Calculated properties

According to transition-state theory on optB88-vdW//r2SCAN+rVV10, the reaction Mo(CO)6 → Mo(CO)5* + CO* at a full inhibitor layer of pyridine (bound by pyridine → C5H4N* + ½ H2; 4.5 per nm²), less one molecule per cell, on clean TiN(100) (1.78 nm² supercell, gas pressure 10 Pa) (remark: not checked against measurements; with estimated vibrations) has a log10 of the reverse rate constant in s⁻¹ at 250 °C of 5.9.
According to transition-state theory on ωB97M-V//r2SCAN+rVV10, the reaction Mo(CO)3(cht·H)* + H2 → MoH(CO)3* + cht·H2 on methylated amorphous SiO2 (a model of SiOCH), with 2.8 Si-CH3 and 1.4 OH per nm², carrying the product of O-H* + Mo(cht)(CO)3 → O-Mo(CO)3(cht·H)* (1.45 nm² supercell, gas pressure 10 Pa) (remark: not checked against measurements; one patch of a glass that a learned potential made; the precursor's own reaction is doubtful; the slab may have a lower form; with estimated vibrations) has an Arrhenius desorption energy E_des of the gaseous product, T = 250 °C of 0.84 eV and a decadic logarithm of the rate constant for release of the gaseous product from the surface in s⁻¹ at 250 °C of 11.5.
According to transition-state theory on rev-vdW-DF2//r2SCAN+rVV10, the reaction [C4H7O]* + HfI4 → I* + [C4H7O]HfI3* at a full inhibitor layer of butanal (bound by butanal → C4H7O* + ½ H2; 3.8 per nm²) on clean (0001) facet of Ru (1.57 nm² supercell, gas pressure 10 Pa) (remark: not checked against measurements; from a constrained structure, not a true saddle; the top may be a constrained point on the way into the layer; with estimated vibrations) has a k_B T² d ln k/dT for the reaction from the adsorbed state at 250 °C of 0.39 eV, a log10 of the reverse rate constant in s⁻¹ at 250 °C of 0.0 and a log10 of the gross forward rate per site in s⁻¹ at 250 °C, not corrected for the reverse reaction of -1.1.
At the transition-state theory on r2SCAN+rVV10 level, tetrakis(dimethylamido)hafnium adsorbed on a full inhibitor layer of (dimethylamino)trimethylsilane (bound by SiMe3(NMe2) → SiC3H9* + C2H6N*; 0.8 per nm²) on bare amorphous HfO2 surface (slab cell with a surface area of 1.19 nm²) (remark: not checked against measurements; one patch of a glass that a learned potential made; with estimated vibrations) shows an activation energy for molecular desorption from the Arrhenius equation at 250 °C of 1.97 eV, a log10 of the prefactor of molecular desorption in s⁻¹ at 250 °C of 25.7, a log10 k_des (k_des in s⁻¹) for desorption of the intact molecule at 150 °C of 2.2, a log10 k_des (k_des in s⁻¹) for desorption of the intact molecule at 250 °C of 6.7 and a log10 k_des (k_des in s⁻¹) for desorption of the intact molecule at 350 °C of 9.8.
According to r2SCAN+rVV10, the reaction Ru(tmm)(CO)3 → C7H5O3Ru* + H* (by C-H scission, on the surface's metal atoms; Ru(tmm)(CO)3 = tricarbonyl(trimethylenemethane)ruthenium) on 0.50 ML O/W(110) in the (2×1) phase (3-fold hollow sites) (slab cell with a surface area of 1.13 nm²) (remark: this method missed its lab check on barriers; a structure isn't fully relaxed; the saddle may be that of another motion) has a saddle-point energy relative to the isolated reactants of 0.01 eV.